At the DFT (r2SCAN) level, Ge3Sc5 (P6_3/mcm) shows a net moment of 0.0 μB per atom.